Computed values

1. α-cristobalite SiO2(101) with 4.9 single silanols per nm², band of the O-H stretch of OH bonded to Hf (the highest in wavenumber of 3 such; one mode per cell) at the reacting site before the step Hf-O-H* + InMe3 → Hf-O-InMe2* + CH4 (earlier: HfCl4 binds at O-H and loses Cl as HCl, then H2O replaces the grafted group's Cl with OH, releasing HCl (three times)), 1.6 nm² cell: DFT-PBEsol mean bond distance of the stretching bonds 0.964 Å